{"formula": "wurtzite GaN", "sg": "P63mc", "case": "Fe on Ga's site, charge -1, spin 2, about Cs symmetry, nucleus: Ga with 4 N at 1.91 to 1.97 Å, 3.18 Å from the atom with the most spin, mean of 2 alike", "xc": "r²SCAN on HSE06 geometries", "remark": "the isotropic part lacks core polarization; in a test radical the isotropic part was over 25% off the all-electron value", "⁶⁹Ga isotropic hyperfine coupling [MHz]": 4.05, "Ga-69 dipolar hyperfine constant A_dip (A∥ = A_iso + 2A_dip) [MHz]": 0.65}